First-principles data

Calculations on orthorhombic Pt2NiCa2 in Immm, orthorhombic with PBEsol + spin-orbit coupling yield a Tc (μ* = 0.10) of 0.00 K and a Tc (μ* = 0.16) of 0.00 K.
Calculations on orthorhombic palladium monogermanide with DFT (r2SCAN) yield a Tc (μ* = 0.10) of 0.11 K and a Tc (μ* = 0.16) of 0.00 K.
With DFT (r2SCAN), we obtain for hexagonal In3CuPt2La3 in P-62m, hexagonal a Tc (μ* = 0.10) of 0.46 K and a Tc (μ* = 0.16) of 0.00 K.
Calculations on hexagonal Ti3S4 in P6_3/m, hexagonal with DFT (r2SCAN) yield a Tc (μ* = 0.10) of 0.00 K and a Tc (μ* = 0.16) of 0.00 K.
With DFT (r2SCAN), we obtain for tetragonal Be2CaGe2 in P4/nmm, tetragonal a Tc (μ* = 0.10) of 0.00 K and a Tc (μ* = 0.16) of 0.00 K.
With PBEsol + spin-orbit coupling, we obtain for cubic GaPt in P2_13, cubic a Tc (μ* = 0.10) of 0.00 K and a Tc (μ* = 0.16) of 0.00 K.
Calculations on tetragonal AlHf4As in I422, tetragonal with DFT (r2SCAN) yield a Tc (μ* = 0.10) of 0.00 K and a Tc (μ* = 0.16) of 0.00 K.
With DFT (r2SCAN), we obtain for tetragonal Pd2LaGe2 in I4/mmm, tetragonal a Tc (μ* = 0.10) of 3.0 K and a Tc (μ* = 0.16) of 1.5 K.